r2SCAN predicts that the point defect Sc(Ti) in L12 TiPd3 (No. 221) (doped with 11.1% scandium) has a lattice parameter a of 3.901 Å, a mean distance between the dopant and its 12 nearest neighbours of 2.795 Å and an atomic volume change ΔΩ/Ω0 of 0.584 %. r2SCAN predicts that the point defect I(S) (site 3 of 3) in TiSn3S7Se (No. 160) (1 in every 14 substituted) has a lattice parameter a of 7.560 Å, a c lattice constant of 17.59 Å, a mean distance between the dopant and its 3 nearest neighbours of 2.998 Å and an atomic volume change ΔΩ/Ω0 of 3.589 %.